Computed values

harmonic transition-state theory on rev-vdW-DF2 predicts that loss of iodine to the surface, cyclo[CH(SiI₂)CHCHCHCH]* → cyclo[CH(SiI)CHCHCHCH]* + I*, on Si-terminated C54-TiSi₂(111) (remark: this method missed its lab check on barriers) has a log10 k_f(200 °C) in s⁻¹ of 11.1, a log10 k_f(300 °C) in s⁻¹ of 11.3, a log10 k_f(400 °C) in s⁻¹ of 11.5 and a log10 k_b (s⁻¹ per site, unit coverages) at 300 °C of 10.0.
transition-state theory on ωB97M-V//r²SCAN+rVV10 predicts that hydridodimethylaluminium adsorbed on amorphous Si3N4 with 4.3 NH2 and 4.3 NH per nm² (1.16 nm² cell, gas at 10 Pa) (remark: not checked against measurements; one patch of a glass that a learned potential made; the slab has a lower form) has a log₁₀ of the equilibrium fractional surface coverage of the undissociated molecule at 250 °C, reactions excluded of 0.0.
r²SCAN on r²SCAN+rVV10 geometries gives an O atom (in Cl2OW; bonded to W, and to Si of the surface) of reacted WOCl4 (split into Cl2OW (on Si) and 2 × Cl (on Si)) on bare Si(100), with buckled dimers (p(2×2)) (coverage 0.85 per nm²) (remark: other products may be lower; less sure, as electrons probably drifted into a level that the hole pulls down) an O Bader charge (core-hole state, incl. hole charge) of -0.81 e and a gain in QTAIM electron population of the adsorbate due to the core hole (exaggerates the charge transfer) of 0.45.
rev-vdW-DF2 gives SiHCl₂(ads) on Si-terminated t-MoSi₂(112) (N precoverage = 9.7 nm⁻²) (1.24 nm² cell) (remark: this method missed its lab check on clean surfaces; the surface itself rearranges; the layer has a lower arrangement that the search missed; may include a further rebuilding of the surface) an E_f [HCl(g)/SiH₄(g)/H₂(g) reference] of -2.69 eV.
DFT-r2SCAN predicts that wurtzite Al0.75Sc0.25N with Mg on 2.08% of the cation sites and O on 2.08% of the anion sites (stress-free, one quasi-random Al35Sc12MgN47O cell, single domain) (remark: the same calculation in r2SCAN+rVV10 missed its lab check) has a piezoelectric coefficient d33 of 14.9 pm/V, a piezoelectric coefficient d31 of -5.6 pm/V, a piezoelectric coefficient d15 of -2.6 pm/V and a d33,f (clamped film, along c) of 9.10 pm/V.
RPBE-D3(0) on r²SCAN+rVV10 geometries gives one O2 molecule on free-standing pristine graphene (in its physisorption well) a total m_spin of 2 μ_B.
rev-vdW-DF2//r²SCAN+rVV10 gives butanal adsorbed on Cu2O(100) with 5.6 bridging OH per nm² (a model of copper's native oxide) (1.43 nm² cell) (remark: not checked against measurements) a molecular adsorption energy (negative if bound) of -0.63 eV.
ωB97M-V//ωB97X-D3(BJ) predicts that the gas-phase dissociative electron attachment e⁻ + SiMe(NH2)3 → Si(NH2)3 + CH3⁻ (remark: not checked against measurements) has a thermochemical threshold at 0 K of 4.04 eV.
ωB97M-V//r²SCAN+rVV10 gives the reaction [C2H5O]* + Ru(EtCp)2 → EtCp* + [C2H5O]Ru(EtCp) (Ru(EtCp)2 = bis(ethylcyclopentadienyl)ruthenium) at a full inhibitor layer of ethanol (bound by EtOH + OH* → C2H5O* + H2O; 5.4 per nm²) on amorphous Al₂O₃ surface bearing 7.2 OH groups per nm² (1.11 nm² cell) (remark: not checked against measurements; from a constrained structure, not a true saddle; one patch of a glass that a learned potential made; the slab has a lower form) an apparent activation energy relative to the separated reactants of 4.09 eV and an activation barrier from the adsorbed state of 4.99 eV.
DFT-PBEsol predicts that a suspended 0.86 nm diameter [100]-oriented nanowire of Pt (Fm3̄m, cubic) (15 atoms per repeat) has a N_broken/N_bulk for bonds no longer than 3.32 Å in the ideal cut of 32 % and a ratio of undercoordinated to total atoms N_uc/N_tot for the ideal bulk truncation of 80 %.
DFT-r2SCAN gives a Ga atom (bonded to 4 O and 1 H; to 4 O without the defect; 2.15 Å from the defect) at interstitial H (charge -1; as H on metal; nearest metals Ga at 1.6 Å, Ga at 2.2 Å, In at 2.2 Å, Ga at 2.8 Å and Zn at 3.0 Å) in amorphous InGaZnO4 (cooled at 270 K/ps) (remark: not checked against measurements; a learned potential made the glass; usually not the lowest form at this charge; without the cell's charged background, about 0.2 eV higher per unit of positive charge; with the core hole its sign may differ) an initial-state contribution to the Ga 1s binding energy shift from the average over Ga atoms in the defect-free film of -0.12 eV and an initial-state Ga 1s core-level shift (CLS) from the same atom's binding energy in the pristine structure of -0.16 eV.
optB88-vdW//rev-vdW-DF2 predicts that the reaction CH3NC(CH3)(O)NCH3* → Me-amd* + O* on Ir(111) (Me-amd: N,N'-dimethylacetamidinate) (remark: the same calculation in rev-vdW-DF2 missed its lab check) has an energy barrier for the surface reaction from the adsorbed initial state of 0.36 eV.